Calculated properties

At the scalar-relativistic PBE0 level, a pair of neutral Re and Os atoms in vacuum (lowest-energy electronic solution found, classical scattering integral over the repulsive part of the pair potential, energy as E_CM) (remark: not checked against measurements) shows a momentum-transfer cross section (at 100 eV) of 5.08 Å², a momentum-transfer cross section (at 300 eV) of 3.53 Å², a momentum-transfer cross section (at 1000 eV) of 2.17 Å² and a momentum-transfer cross section (at 3000 eV) of 1.29 Å².
At the scalar-relativistic PBE0 level, a pair of neutral Os and Hg atoms in vacuum (lowest-energy electronic solution found, classical scattering integral over the repulsive part of the pair potential, energy as E_CM) (remark: not checked against measurements) shows a momentum-transfer cross section (at 100 eV) of 5.81 Å², a momentum-transfer cross section (at 300 eV) of 3.83 Å², a momentum-transfer cross section (at 1000 eV) of 2.28 Å² and a momentum-transfer cross section (at 3000 eV) of 1.34 Å².